Calculated properties

[PBE] Cd₂V₂O₇ (space group C2/m): computed bandgap energy = 2.43 eV
[HSE06] TiSiN₂O (space group P2₁): computed bandgap energy = 3.69 eV
[PBEsol] HfSe₂, free-standing 2D crystal: computed bandgap energy = 0.44 eV
[r2SCAN] Li₄NH(110) (space group I4₁/a), 3.4 Å film: computed bandgap energy = 1.49 eV
[HSE06@PBE] Cd2SSe (space group P3m1), (11-20) surface, 6.4 Å film: computed bandgap energy = 2.63 eV
[r2SCAN] TiGe₂(010) (space group Immm), 5.3 Å film: computed bandgap energy = 0.00 eV; vs experiment: bulk TiGe2 (Fddd): band gap = 0 eV (metallic, no gap)
[HSE06@PBE] wurtzite GaAs: computed bandgap energy = 1.12 eV; vs experiment: GaAs (phase not stated): band gap = 1.42 eV (crystalline material)
[PBEsol] dhcp Pd(0001) (space group P6₃/mmc), 4.5 Å film: computed bandgap energy = 0.00 eV; vs experiment: bulk Pd (Fm-3m): band gap = 0 eV (a metal, no gap)